## orthorhombic FeLaO$_{4}$Sr [#63]
PBE+U results
volume: 13.9 Å³ per atom

## monoclinic Co$_{2}$IrPdSi$_{4}$ [#6]
MACE-MPA-0 (machine-learned potential) results
volume: 13.2 Å³ per atom